| crystal | space group | functional | tuned fraction of short-range exact exchange [%] | Wannier spread Ω of the orbital used for tuning [Å²] |
|---|---|---|---|---|
| Al2SbAs | P-4m2 | an optimally tuned hybrid (PBE-based) | 30.4 | 3.65 |